r²SCAN molecular dynamics gives the Al knock-on in Al2O3 (corundum structure, PKA coordinated by 6 O, 190-atom supercell at 0 K, recoil direction [1 -0.81 -0.19 -0.49], 39° from the direction to a bonded neighbor, impact parameter 0.7 Å with the Al atom 3.1 Å ahead, single trajectory, PKA energy 56.3 eV) a final N_vac(Al) of 1, a final N_vac(O) of 0.00, a number of displaced atoms remaining (interstitial, off-site or antisite) of 2, a number of replacement atoms (excluding antisites) of 0.00 and a final PKA displacement of 1.6 angstrom.

r²SCAN molecular dynamics gives the Al knock-on in AlN [P63mc] (hexagonal wurtzite lattice, struck atom bound to 4 nitrogen atoms, cell of 192 atoms at 0 K, a single 42.8 eV recoil in the [0.91 -0.22 -0.69 -1] direction, 48° from heading straight for a bonded atom, initial line of flight missing the nitrogen atom 4.3 Å ahead by 0.9 Å) a final N_vac(Al) of 1, a final N_vac(N) of 0.00, a number of displaced atoms remaining (interstitial, off-site or antisite) of 1, a number of replacement atoms (excluding antisites) of 0.00 and a final PKA displacement of 4.4 angstrom.